When TiCs2Br5I [I4mm, No. 107] is calculated with r2SCAN+rVV10, the formation energy is -1.91 eV per atom.
We ran PBEsol on In2AgAsS2 [I-4m2, No. 119] and found that its formation energy is -0.33 eV per atom.
We ran r2SCAN+D3(BJ)-ATM on NaAlP2Se3S3 [P1] and found that its formation energy is -0.70 eV per atom.
When Hf3MoIr2 intermetallic [Cmmm, No. 65] is calculated with MS2 (remark: doubtful: it includes the strain energy of another functional's geometry), the formation energy is -0.74 eV per atom.
We ran HSE06 on Li4Co [I4/m] and found that its formation energy is 0.11 eV per atom.
When Hg2MgSSe2 [Cmc2_1, No. 36] is calculated with PET-MAD-S 1.6 (machine-learned potential), the formation energy is -0.68 eV per atom.
We ran PET-MAD-S 1.6 (machine-learned potential) on the thallium lithium iridium chloride Tl2LiIrCl6 [I4/m, No. 87] and found that its formation energy is -1.20 eV per atom.
When the hafnium zirconium titanium selenide HfZrTiSe6 [P3m1, No. 156] is calculated with rVV10, the formation energy is -1.21 eV per atom.